First-principles data

crystal & symmetry & method & remark & result \\
\hline
monoclinic potassium hexafluoroyttrate & - & B3LYP & the highest polar mode's & TO phonon frequency at Γ 403 1/cm \\
chromium(II) fluoride & P2$_1$/c & SCAN & in its own antiferromagnetic order & magnetization M 0.00 μB/atom \\